Calculated properties

crystal  space group  functional  result
AlNb2N3  P63/mmc, #194  r2SCAN meta-GGA  G 235 GPa; Young's modulus 565 GPa
VGe  P213  r2SCAN meta-GGA  incompressibility 168 GPa
TcNi2B2  Pmmn  r2SCAN meta-GGA  volumetric mass density 8.66 g/cm³; signed distance to the hull of all other phases (positive above) 31 meV atom⁻¹; cohesive energy Ec 5.90 eV per atom; total density of states (TDOS) at EF 0.41 per eV per atom
K2BaTe2  P-3m1  the RPA on formation and cohesion (on r2SCAN's orbitals)  RPA energy of formation ΔEf -1.52 eV per atom
CsKCoH3  P-3, #147  r2SCAN meta-GGA  volumetric mass density 3.07 g/cm³; signed distance to the hull of all other phases (positive above) 119 meV atom⁻¹; cohesive energy Ec 2.35 eV per atom; total density of states (TDOS) at EF 0.09 per eV per atom
HfMoO5  P41212, #92  r2SCAN+rVV10  E_f -2.76 eV per atom
Nb3V2Mn7  P4/mmm, #123  r2SCAN meta-GGA  cell volume per atom 14.9 Å3/atom
LaTa7O19 (lanthanum heptatantalate)  P-6c2, #188  r2SCAN meta-GGA  cell volume per atom 12.5 Å3/atom